First-principles data

harmonic transition-state theory on r²SCAN+rVV10//rev-vdW-DF2 gives the reaction Ti(CH3)Cl3* → TiCl3* + CH3* on Al-terminated γ-TiAl(110) precovered with 8.8 Cl per nm² (1.37 nm² cell) (remark: the same calculation in rev-vdW-DF2 missed its lab check on clean surfaces' barriers; the surface itself rearranges; the layer rearranges into a lower form than its reference; an adsorbed state may be short-lived; the layer has a lower arrangement that the search missed; counts from the reactant's rearranged layer; the top may be too high, as its layer is in a higher form than the reactant's; the search may have missed a lower arrangement of the layer; may include a further rebuilding of the surface; the layer is metastable; no saddle, and the path may rise further; the slab's lower magnetic state isn't used; may be too fast, as any rise to the separated fragments isn't counted) a log10 of the forward rate constant in s⁻¹ (200 °C) of -8.5, a log10 of the forward rate constant in s⁻¹ (300 °C) of -5.4 and a log10 of the forward rate constant in s⁻¹ (400 °C) of -3.1.
PBEsol on HSE06 geometries predicts that Ge on La's site next to interstitial H in hexagonal La2O3 (P-3m1) (charge +1, spin 1/2, about Cs symmetry, nucleus: La with 7 O at 2.34 to 2.68 Å, 3.46 Å from the atom with the most spin, mean of 2 alike) (remark: this charge is never the stable one) has a net spin on the atom (in its Voronoi cell) of 0.008 electrons.
DFT-r2SCAN predicts that a nickel dopant on a silicon site (Ni_{Si}) in zirconium disilicide (No. 63) (the lowest of the inequivalent sites, rich limits set by the pure elements or spontaneous vacancies, ignoring other compounds) (remark: not checked against measurements) has a solution energy (Zr-rich, Ni from bulk Ni) of -0.93 eV and a solution energy (Si-rich, Ni from bulk Ni) of -0.14 eV.
ωB97X-D3(BJ) predicts that the gas-phase protolysis NbBr5 + (CH3)2NNH2 → Nb(CH3N(CH3)NH)Br4 + HBr has a reaction entropy at 298 K and 1 bar of -24.8 J/(mol K) and a zero-point contribution to the reaction enthalpy of -12.4 kJ/mol.
DFT-r2SCAN gives a Ga atom (neighbours O at 1.86, 1.87 and 1.90 Å; H at 1.61 Å; nearest metal Ga at 3.18 Å; 1.61 Å from the defect) at an O vacancy holding one H (charge +1; as H on metal; the missing O was bonded to 3 In and 1 Ga; nearest metals Ga at 1.9 Å, In at 2.3 Å, In at 2.6 Å, In at 2.7 Å and Ga at 3.6 Å) in a-InGaO (In:Ga = 1:1) (remark: such values missed their lab check; a learned potential made the glass) a quadrupole coupling C_Q of ⁷¹Ga of 13.5 MHz and a field-gradient asymmetry η of 0.50.
DFT-r2SCAN predicts that platinum cobaltate (No. 166) (delafossite structure, in shear on (0001) along [01-10], other stresses relaxed) (remark: this method missed its lab check) has an ideal shear strength (first peak of the true stress) of 33.4 GPa and a ratio of the ideal strength to the shear modulus of 0.391.
ωB97M-V/C-PCM//B3LYP-D4 gives HF-induced Ti–N bond rupture in the oxidized titanium nitride surface model TiF₃-NHTi(OH)₃ under aqueous conditions (3 further explicit waters, etchant at 1 mol/L, a path on which the metal first binds the new group) (remark: this method missed its lab check; the change with temperature is unreliable; the metal has fewer neighbors than in many solids, so may react far more easily than its film; the metal may hold too few waters; ωB97M-V's barriers on metals are below measured ones; forms with a further bridge, which can be much lower, were left out) a log10 of the Eyring rate per bond in s⁻¹ (80 °C, 1 mol/L of etchant) of 8.3.
r²SCAN + one-dimensional multiphonon theory with HSE06 coupling gives a silicon dopant on a tin site (Si_{Sn}) in tetragonal rutile tin(IV) oxide (net spin 1 μB at charge +1 and 0 μB at charge 0) (remark: one charge would lose its carrier to a band; from an extrapolated curve; such values missed their lab check badly, and real capture can be far faster) a direct multiphonon capture cross-section at 300 K (hole capture at charge 0) of 2.7e-17 cm².
ωB97M-V//ωB97X-D3(BJ) gives the gas-phase dissociation BMe2(dmae)⁺ (in loosely held pieces) → BMe(dmae)⁺ + CH3 (dmae: 2-dimethylaminoethoxo) (remark: not checked against measurements) a dissociation energy at 0 K of 0.14 eV.
HSE06-D3(BJ)//r²SCAN+rVV10 gives the etch step SF4(g) → F (on 3 Mo) + SF3 (near the surface, with no covalent bond to it) (SF4 breaking its S-F bond) on monolayer MoS₂ with one in 16 top-layer S atoms missing (1.40 nm² cell) (remark: not checked against measurements) an adsorption energy before reaction (negative if bound) of -0.38 eV.
DFT-r2SCAN gives an O atom (bonded to 3 Ga; 3.00 Å from the defect) at interstitial H (charge +1; as a hydroxyl; nearest metals Ga at 2.4 Å, Ga at 2.4 Å, Ga at 2.8 Å, Ga at 3.0 Å and Ga at 3.3 Å) in amorphous form of Ga₂O₃ (remark: such values missed their lab check; a learned potential made the glass) a quadrupole coupling C_Q of ¹⁷O of 6.24 MHz and a field-gradient asymmetry η of 0.61.
DD-PBE0 on HSE06 geometries predicts that a niobium dopant on a magnesium site (Nb_{Mg}) in magnesium monoxide (charge +1, spin 1, about D4h symmetry, nucleus: Nb with 6 O at 2.11 to 2.18 Å, part of the defect and with the most spin) (remark: not checked against measurements) has a quadrupole coupling eQVzz/h of ⁹³Nb of 57.3 MHz.
RPBE predicts that a single ruthenium adatom on the (111) surface of platinum with quarter-monolayer sulfur coverage (remark: the same calculation in r2SCAN+rVV10 missed its lab check on metal adatoms; the added element's arrangement is assumed) has an adsorption energy from the free atom (negative if bound) of -3.686 eV.
rev-vdW-DF2 gives CH₃OH(ads) on Mo(321) with an initial acetylacetonate coverage of 1.8 per nm² (1.67 nm² cell, acac: acetylacetonate) (remark: the layer has a lower arrangement that the search missed) a shortest bond from adsorbate O to surface Mo of 2.32 Å, a longest C-H bond length within the adsorbate of 1.10 Å, a C-O bond length within the adsorbate of 1.46 Å and a O-H bond length within the adsorbate of 1.00 Å.
HSE06 on r²SCAN geometries gives a Ga atom (bonded to 5 O at 1.88 to 1.98 Å) in amorphous multicomponent oxide with In, Ga and Zn cations in a mole ratio of 1:4:1 (defect-free, quenched sample 4) (remark: such values missed their lab check; a learned potential made the glass; the sign means little, as η is near 1) a quadrupole coupling C_Q of ⁷¹Ga of 15.2 MHz.
DFT-HSE06 predicts that interstitial copper adjacent to an aluminum dopant on a hafnium site (Cuᵢ–Al_{Hf}) in monoclinic hafnium(IV) oxide (No. 14) (charge +3, spin 1/2, about C1 symmetry, nucleus: O with 3 Hf at 2.05 to 2.14 Å, 2.53 Å from the atom with the most spin) has a net p spin on the atom (in its PAW sphere) of 0.104 electrons.
r²SCAN ΔSCF on r²SCAN+rVV10 geometries gives a C atom (bonded to 2 F, and to 2 Ru of the surface) of intact adsorbed CF2 on Ru(0001) with 1 ML of H in fcc sites (coverage 0.99 per nm²) (remark: its lab check passed, but had no case like this; at best metastable, as a reacted form is lower; a bond of the surface opens) a core-level C 1s binding energy (from the Fermi level, calibrated to one measured line) of 287.06 eV.
r²SCAN with HSE06 band edges + a polaron self-interaction correction predicts that K on Be's site in wurtzite BeO (P63mc) (remark: such peaks were too low in GaN; this method missed its lab check on levels) has an emission peak if radiative (electron capture at charge 0) of 5.48 eV.
r²SCAN ΔSCF on r²SCAN+rVV10 geometries predicts that a surface Si atom (bonded to 3 Si, and to Si of the adsorbate; 1.7 Å below the adsorbate-free surface's top heavy atom) beside reacted Si2H6 (split into H5NSi (with NH2 from the slab, with no bond to the surface) and SiH3 (on Si)) on Si(100)(2×1) with 0.5 ML NH₂ and 0.5 ML H paired on each dimer, with NH₂ confined to one side of the row (coverage 0.85 per nm²) (remark: its lab check passed, but had no case like this; other products may be lower) has a core-level Si 2p3/2 binding energy (from the vacuum level of the adsorbate-free surface, calibrated to one measured line) of 103.40 eV, a core-level Si 2p3/2 binding-energy shift (relative to the substrate's own line) of 0.16 eV, an initial-state part of the Si 2p3/2 shift (relative to the substrate's own line) of 0.03 eV and a final-state (screening) part of the Si 2p3/2 shift (relative to the substrate's own line) of 0.13 eV.
LC-ωPBE-D3(BJ)/SMD//B3LYP-D4 gives Si(OH)₂F–OSiH₃ + H2O (aqueous Si–O cleavage, SiO₂ cluster model) (2 further explicit waters, in pure water, associative path) (remark: this method missed its lab check; the change with temperature is unreliable) a log10 of the Eyring rate per bond in s⁻¹ (80 °C, in pure water) of 2.2 and a log10 of the Eyring rate per bond in s⁻¹ (160 °C, in pure water) of 2.3.
transition-state theory on rev-vdW-DF2//r²SCAN+rVV10 gives the etch step (*O)2SiF2 + H2O(g) → (*O)SiF2(OH) + *OH (H2O breaking the Si-O back bond; once the site has reacted with 1 HF) on a-SiO₂ surface at a coverage of 4.1 F nm⁻² (at the Si that starts bonded to F at 1.56, F at 1.57, O at 1.60 and O at 1.60 Å, whose 1.60 Å bond breaks, 1.45 nm² cell) (remark: r2SCAN+rVV10 missed its lab check on barriers; one patch of a glass that a learned potential made; one site of one small amorphous model; the surface is metastable, as it has a lower form) a log10 of the rate of crossing the barrier in s⁻¹ (from the gas at 1 Torr, per free site, 25 °C) of -8.6, a log10 of the rate of crossing the barrier in s⁻¹ (from the gas at 1 Torr, per free site, 250 °C) of -4.1, a log10 of the rate of crossing the barrier in s⁻¹ (from the gas at 1 Torr, per free site, 600 °C) of -1.6, a log10 of the rate constant of crossing the barrier in s⁻¹ (from the adsorbed state, 25 °C) of -3.8, a log10 of the rate constant of crossing the barrier in s⁻¹ (from the adsorbed state, 250 °C) of 3.0 and a log10 of the rate constant of crossing the barrier in s⁻¹ (from the adsorbed state, 600 °C) of 6.6.
DFT-r2SCAN gives SiGe (F-43m) with V on 6.25% of the Si sites (1.5×10²¹ cm⁻³) (ordered alloy, periodic array of neutral dopants, at the undoped r2SCAN lattice, no spin-orbit coupling) (remark: not checked against measurements) a Fermi level below the valence band edge (undoped host with as many holes in rigid bands) of 0.451 eV and a density of states at the Fermi level (undoped host with as many holes in rigid bands) of 5.5e+21 per eV per cm³.
DFT-r2SCAN predicts that a nitrogen interstitial adjacent to an yttrium dopant on an aluminum site (Nᵢ–Y_{Al}) in aluminium nitride (charge +2, C1 symmetry, atom: the defect's N, with 1 N, 1 Al and 1 Y as neighbours) has a single-atom (Einstein) wavenumber (stiffest axis, with all other atoms held) of 1308 cm-1, a single-atom (Einstein) wavenumber (middle axis, with all other atoms held) of 471 cm-1 and a single-atom (Einstein) wavenumber (softest axis, with all other atoms held) of 310 cm-1.
optB88-vdW//rev-vdW-DF2 gives the reaction RhCp(CO)2(g) + 11/8 O2(g) → Rh(s) + 3/4 CpH(g) + 5/4 CO2(g) + 2 CO(g) + 1/4 H2O(g) (remark: this method missed its lab check, putting depositions too far uphill) an electronic reaction energy of -4.45 eV, a reaction free energy with each gas at 1 bar (200 °C) of -5.74 eV, a reaction free energy with each gas at 1 bar (300 °C) of -5.99 eV and a reaction free energy with each gas at 1 bar (400 °C) of -6.24 eV.